Calculated properties

| compound | space group | functional | result |
|---|---|---|---|
| Y<sub>2</sub>Ir<sub>3</sub>GaSi<sub>4</sub> | P-4m2, tetragonal | DFT-r2SCAN | electrons per atom (filled shells, Y 4d) 2.1; band centre from the Fermi level (filled shells, Y 4d) -2.86 eV; electrons per atom (filled shells, Ir 5d) 8.2; band centre from the Fermi level (filled shells, Ir 5d) -3.37 eV; electrons per atom (filled shells, Ga 4s) 1.0; band centre from the Fermi level (filled shells, Ga 4s) -8.12 eV |
| Pd<sub>12</sub>AuIn<sub>3</sub> | P4/mmm, tetragonal | DFT-r2SCAN | electrons per atom (filled shells, Pd 4d) 9.4; band centre from the Fermi level (filled shells, Pd 4d) -2.46 eV; electrons per atom (filled shells, Au 5d) 9.7; band centre from the Fermi level (filled shells, Au 5d) -4.22 eV; electrons per atom (filled shells, In 5s) 1.1; band centre from the Fermi level (filled shells, In 5s) -6.16 eV |
| RbAgRuCl<sub>6</sub> | C2, monoclinic | r2SCAN+rVV10 | electrons per atom (filled shells, Cl 3p) 5.4; band centre from the valence band top (filled shells, Cl 3p) -2.98 eV |
| Cs<sub>3</sub>Rb<sub>2</sub>NpS<sub>6</sub> | C2/m, monoclinic | r2SCAN+rVV10 | electrons per atom (filled shells, Cs 5p) 5.9; band centre from the valence band top (filled shells, Cs 5p) -8.04 eV; electrons per atom (filled shells, Rb 4p) 6.0; band centre from the valence band top (filled shells, Rb 4p) -9.95 eV; electrons per atom (filled shells, Np 6d) 3.0; electrons per atom (filled shells, Np 5f) 3.9 |
| Tl<sub>2</sub>SrCl<sub>4</sub> | P4<sub>1</sub>22, tetragonal | r2SCAN+rVV10 | electrons per atom (filled shells, Tl 6s) 1.9; band centre from the valence band top (filled shells, Tl 6s) -3.05 eV; electrons per atom (filled shells, Tl 6p) 0.7; electrons per atom (filled shells, Cl 3p) 5.6; band centre from the valence band top (filled shells, Cl 3p) -1.77 eV |
| Rh2IrPt6 | P-1 | DFT-r2SCAN | electrons per atom (filled shells, Rh 4d) 8.2; band centre from the Fermi level (filled shells, Rh 4d) -2.81 eV; electrons per atom (filled shells, Ir 5d) 7.8; band centre from the Fermi level (filled shells, Ir 5d) -3.34 eV; electrons per atom (filled shells, Pt 5d) 8.9; band centre from the Fermi level (filled shells, Pt 5d) -3.71 eV |
| Tl<sub>2</sub>CaCl<sub>4</sub> | Pbca, orthorhombic | r2SCAN+rVV10 | electrons per atom (filled shells, Tl 6s) 2.0; band centre from the valence band top (filled shells, Tl 6s) -2.86 eV; electrons per atom (filled shells, Tl 6p) 0.7; electrons per atom (filled shells, Cl 3p) 5.6; band centre from the valence band top (filled shells, Cl 3p) -1.64 eV |
| NiPdGe<sub>2</sub> | P2<sub>1</sub>/m, monoclinic | DFT-r2SCAN | electrons per atom (filled shells, Ge 4p) 2.7; band centre from the Fermi level (filled shells, Ge 4p) -3.98 eV |